DFT results

[hybrid DFT (HSE06)] interstitial O atom in the vicinity of the a-HfO2/a-In2O3 interface, d = 2.9 Å into a-In2O3 (interface 2), coordination 1 Hf + 2 In for charge +1 and 4 In for charge -2 (remark: one site in one model; the glass itself may hold the carrier; the defect moves or rebonds away from this site; a charge may be bound only by the small cell; this method missed its lab check): E_t − E_v (+1/0), a-In2O3 = 1.08 eV, (+1/0) charge transition level below the CBM of amorphous In2O3 = 0.96 eV, E_t − E_v (+1/0), a-HfO2 = 1.10 eV, (+1/0) charge transition level below the CBM of amorphous HfO2 = 4.45 eV